DFT results

With PBE0-D3(BJ)/SMD//B3LYP-D4, we obtain for aqueous Ge-O scission with H₂O₂ as the etching species (no O-O cleavage, Ge(OH)₃-OGe(OH)₃ cluster for GeO₂) (plus 3 explicit H2O, etchant conc. 1 M, proceeding associatively) (remark: this method missed its lab check) a Δ‡G at 25 °C (greatest increase from the reactants or any preceding local minimum) of 47.7 kJ/mol and a log10 of the pseudo-first-order Eyring rate constant per bond in s⁻¹ at 25 °C and 1 mol/L etchant of 4.4. Calculations on Si-N bond breaking in silicon nitride (modeled by the cluster Si(NH₂)₃-NH₂) by an aqueous HF/HOAc etchant (associative route in 1 M pre-associated etchant with 3 extra explicit solvent waters) with ωB97M-V/SMD//B3LYP-D4 (remark: this method missed its lab check; ωB97M-V's Si-N barriers are far below those from measured etch rates) yield a free energy of activation ΔG_act (25 °C, max. rise from reactants or any prior minimum, even off-path) of 39.4 kJ/mol and a log10 of the per-bond transition state theory rate in s⁻¹ at 25 °C with 1 M preformed etchant complex of 5.9. Calculations on the splitting by HF, with water as the solvent, of the Si–O bond in the Si(SiH₃)₃-OH cluster used to model silicon (plus 3 explicit H2O, etchant conc. 1 M, proceeding associatively) with ωB97M-V/SMD//B3LYP-D4 (remark: this method missed its lab check) yield a Δ‡G at 25 °C (greatest increase from the reactants or any preceding local minimum) of 69.1 kJ/mol, a log10 of the pseudo-first-order Eyring rate constant per bond in s⁻¹ at 25 °C and 1 mol/L etchant of 0.7 and a base-10 logarithm of the second-order rate constant per bond in L/(mol·s) from the Eyring equation at 25 °C and infinite dilution of 0.7. Calculations on the aqueous cleavage of the Si-C bond of Si(OH)3-CH2Cl (a cluster model of a low-k film, as made or after a plasma) by F⁻ (plus 3 explicit H2O, etchant conc. 1 M, proceeding associatively) with PBE0-D3(BJ)/SMD//B3LYP-D4 (remark: this method missed its lab check) yield a Δ‡G at 25 °C (greatest increase from the reactants or any preceding local minimum) of 126.0 kJ/mol and a log10 of the pseudo-first-order Eyring rate constant per bond in s⁻¹ at 25 °C and 1 mol/L etchant of -9.3. Calculations on the aqueous cleavage of the Si-O bond of Si(OH)2-O in the ring Si(OH)2O(SiH2O) (a cluster model of strained SiO2) by water (helped by H3PO4) (plus 3 explicit H2O, etchant conc. 1 M, proceeding associatively) with ωB97M-V/C-PCM//B3LYP-D4 (remark: this method missed its lab check) yield a Δ‡G at 25 °C (greatest increase from the reactants or any preceding local minimum) of 29.5 kJ/mol and a log10 of the pseudo-first-order Eyring rate constant per bond in s⁻¹ at 25 °C and 1 mol/L etchant of 7.6. Calculations on the aqueous cleavage of the Sn-O bond of Sn(OH)3-OGa(OH)2(H2O) (a cluster model of an oxide of In, Ga, Zn or Sn, such as IGZO or ITO) by OH⁻ (3 additional explicit water molecules, 1 M etchant, hydrolysis) with ωB97M-V/SMD//B3LYP-D4 (remark: this method missed its lab check; the metal has fewer neighbors than in many solids, so may react far more easily than its film; the metal may hold too few waters; ωB97M-V's barriers on metals are below measured ones; forms with a further bridge, which can be much lower, were left out) yield a Δ‡G at 25 °C (greatest increase from the reactants or any preceding local minimum) of 46.0 kJ/mol and a log10 of the pseudo-first-order Eyring rate constant per bond in s⁻¹ at 25 °C and 1 mol/L etchant of 4.7. With r2SCAN-D4/SMD//B3LYP-D4, we obtain for the aqueous cleavage of the Si-O bond of SiF3-OPO(OH)2 (a cluster model of phosphosilicate glass) by water (helped by H3PO4) (plus 3 explicit H2O, etchant conc. 1 M, proceeding associatively) (remark: this method missed its lab check) a Δ‡G at 25 °C (greatest increase from the reactants or any preceding local minimum) of 21.6 kJ/mol and a log10 of the pseudo-first-order Eyring rate constant per bond in s⁻¹ at 25 °C and 1 mol/L etchant of 9.0. Calculations on the aqueous cleavage of the Si-Br bond of Si(SiH3)3-Br (a cluster model of silicon after a halogen's etch) by H3PO4 (3 further explicit waters, etchant at 1 mol/L, associative path) with ωB97M-V/SMD//B3LYP-D4 (remark: this method missed its lab check; rough, as its top isn't a saddle) yield a Δ‡G at 25 °C (greatest increase from the reactants or any preceding local minimum) of 49.7 kJ/mol, a log10 of the pseudo-first-order Eyring rate constant per bond in s⁻¹ at 25 °C and 1 mol/L etchant of 4.1 and a base-10 logarithm of the second-order rate constant per bond in L/(mol·s) from the Eyring equation at 25 °C and infinite dilution of 4.1.